With r2SCAN, we obtain for Hᵢ in Se1 Zn1 (charge -1, atom: Se with 4 Zn at 2.42 to 2.90 Å, 4.7 Å from the defect) a ground-state Bader charge of Se of -0.80 e and a Δq_Bader(Se) relative to the pristine bulk of 0.00 e.